Calculated properties

KCa2O6I in R3, No. 146, neutral vacant Ca site (site 1 of 2), 40-atom supercell, elemental reference states by HSE06 (remark: doubtful: it includes the strain energy of another functional's geometry) => formation energy 10.20 eV
MgTi2FeIr2Ga2 in P-4m2, No. 115, neutral Fe on the Mg site, 32-atom supercell, elemental reference states by MACE-MPA-0 (machine-learned potential) => formation energy -0.24 eV
Pd6CuIn5 in C2/m, neutral Pd vacancy (next to 2 Cu, 6 In and 6 Pd), 24-atom cell, from the pure elements by PET-OMat-S (machine-learned potential) => formation energy 0.86 eV
K2YBiS4 in P2/m, neutral K vacancy (site 2 of 2), 32-atom cell, from the pure elements by r2SCAN => formation energy 3.61 eV
HfZr3NbN5 in I4mm, No. 107, neutral Hf on the Zr site (site 3 of 3), 50-atom supercell, elemental reference states by r²SCAN+SOC (remark: doubtful: it includes the strain energy of another functional's geometry) => formation energy -0.42 eV
SnGeSi6 in P3m1, neutral Ge interstitial, 32-atom cell, from the pure elements by r2SCAN => formation energy 3.73 eV
La2Zn7Ga in P-4m2, No. 115, neutral vacant Zn site (site 4 of 5), 30-atom supercell, elemental reference states by SevenNet-0 (machine-learned potential) => formation energy 0.69 eV
Mo3Ru in Pm-3n, neutral Mo vacancy, 32-atom cell, Ru-rich by HSE06 (remark: doubtful: it includes the strain energy of another functional's geometry) => formation energy 2.85 eV
Mg2ScSbO6 in R3, No. 146, neutral vacant O site (site 2 of 2), 40-atom supercell, elemental reference states by LDA (remark: doubtful: it includes the strain energy of another functional's geometry) => formation energy 4.83 eV
KLaTi2O6 in Imm2, No. 44, neutral K on the La site, 40-atom supercell, elemental reference states by MACE-MPA-0 (machine-learned potential) => formation energy 6.81 eV
LaCu4Al8 in Immm, No. 71, neutral vacant Cu site, 26-atom supercell, elemental reference states by HSE06 (remark: doubtful: it includes the strain energy of another functional's geometry) => formation energy 0.99 eV
AgCu2BiF8 in I422, No. 97, neutral interstitial Ag, 24-atom supercell, elemental reference states by SevenNet-0 (machine-learned potential) => formation energy 0.88 eV
HfNbSeTe3 in Pm, No. 6, neutral vacant Nb site, 24-atom supercell, elemental reference states by HSE06+D3(BJ) (remark: doubtful: it includes the strain energy of another functional's geometry) => formation energy 3.12 eV
Ga2AlB2As5 in R3m, neutral Ga vacancy (site 1 of 2), 30-atom cell, from the pure elements by r2SCAN => formation energy 2.39 eV
InGa7Se5S3 in P3m1, No. 156, neutral vacant S site (site 2 of 3), 48-atom supercell, elemental reference states by LDA (remark: doubtful: it includes the strain energy of another functional's geometry) => formation energy 2.26 eV
Ga5As2Sb3 in Cm, neutral As-on-Sb antisite (site 1 of 3), 30-atom cell, from the pure elements by PBEsol (remark: doubtful: it relaxed to a cell whose proportions differ from the given one's by over 8%) => formation energy -0.41 eV
BaGa2B2O7 in Cmcm, No. 63, neutral vacant B site, 24-atom supercell, elemental reference states by LDA (remark: doubtful: it includes the strain energy of another functional's geometry) => formation energy 11.47 eV
Hf2TaSe6, neutral Se vacancy (next to 3 Hf) in a sheet, 27-atom cell, from the pure elements by rMS-RPBEl (remark: doubtful: it includes the strain energy of another functional's geometry) => formation energy 2.61 eV
TlMnAsI6 in P312, No. 149, neutral vacant I site, 27-atom supercell, elemental reference states by LDA (remark: doubtful: it includes the strain energy of another functional's geometry) => formation energy 2.50 eV
CsRhSe2 in R3m, neutral Cu interstitial, 28-atom cell, from the pure elements by WC (remark: doubtful: it includes the strain energy of another functional's geometry) => formation energy 1.87 eV
YPt4GaAl2 in R-3m, neutral Al-on-Ga antisite, 32-atom cell, from the pure elements by PBEsol => formation energy -0.93 eV
W3VS5Se3 in P3m1, No. 156, neutral vacant S site (site 5 of 5), 36-atom supercell, elemental reference states by SevenNet-l3i5 (machine-learned potential) (remark: doubtful: it includes the strain energy of another functional's geometry) => formation energy 2.72 eV
Hf2Ge in P-62m, neutral H interstitial, 27-atom cell, Ge-rich by optPBE-vdW (remark: doubtful: it includes the strain energy of another functional's geometry) => formation energy -0.49 eV
HfZr5C5 in P-1, No. 2, neutral vacant Zr site (site 1 of 3), 33-atom supercell, elemental reference states by PBEsol => formation energy 5.78 eV